Calculated properties

Task: estimate the MACE-MPA-0 (machine-learned potential) result for SnGe2N4 (Pm) (remark: without LO-TO splitting).
Answer: top zone-centre optical mode 806 cm-1